Computed values

[HSE06+D3] YSI (R3̄m, No. 166): calculated E_g = 3.29 eV
[HSE06] Cs2SnF6 (P-3m1): calculated E_g = 8.05 eV
[HSE06] ScBe3AlC3 (R3m): calculated E_g = 1.23 eV
[HSE06] As4Se6 (Fd-3m): calculated E_g = 2.10 eV; vs experiment: As4Se6 (amorphous): optical gap = 1.76 eV (298 K, Tauc gap)
[r²SCAN] ReGa (P3m1, No. 156): calculated E_g = 0.00 eV
[TASK] IrPS (P2₁3, No. 198): calculated E_g = 2.38 eV
[r²SCAN] BaLa₂O₄ (Fd3̄m, No. 227): calculated E_g = 3.95 eV
[HSE06] Pb₂OF₂ (P4₂/nmc, No. 137): calculated E_g = 3.84 eV